| Crystal | Symmetry | System | Method | red-green coordinate a* minus yellow-blue coordinate b* |
|---|---|---|---|---|
| InSb2Te4 | R-3m | - | r²SCAN+rVV10 | 6.7 |
| Mn4FeGe3 | P-31m | - | r²SCAN | -2.2 |
| Ti3Sn | Pm-3m | - | r²SCAN+rVV10 | -6.4 |
| Ti4NbCo5 | P4/mmm | - | r²SCAN | 5.9 |
| Ti3Mn2In | P4/mmm | - | r²SCAN | -0.2 |
| terbium monosulfide (TbS) | Pm-3m | wavelength: 633, thickness: 10 | PBEsol | 1.2 |
| Y4Ge2N | I4/mmm | - | r²SCAN | -15 |
| Mg4FeRh5 | P4/mmm | - | r²SCAN | 1.2 |
| Fe2Co3Al | Cmmm | - | r²SCAN | -3.3 |
| NiAs-type chromium antimonide | - | - | r²SCAN | -3.5 |
| ZrTa2C3 | Immm | - | r²SCAN | 3.9 |
| Ti5VC3 | C2/m | - | r²SCAN | -8.0 |
| FeGa2Al6 | P-62m | - | r²SCAN+rVV10 | 3.3 |